LAK run on Ca2Hg in Pnma, #62, r²SCAN meta-GGA geometry, axes labelled c, a, b from longest to shortest finished: ballistic conductance per unit area across the (001) plane = 0.267 ×10¹⁵ S/m², ballistic conductance per unit area across the (100) plane = 0.268 ×10¹⁵ S/m², ballistic conductance per unit area across the (010) plane = 0.439 ×10¹⁵ S/m², ballistic conductance per unit area across the (110) plane = 0.405 ×10¹⁵ S/m², ballistic conductance per unit area across the (101) plane = 0.273 ×10¹⁵ S/m², ballistic conductance per unit area across the (011) plane = 0.417 ×10¹⁵ S/m²
DFT-HSE06 run on YNiAl2 in Cmcm, #63, r2SCAN-optimized geometry with lattice parameters a < c < b finished: ballistic conductance per unit area across the (111) plane = 0.483 ×10¹⁵ S/m²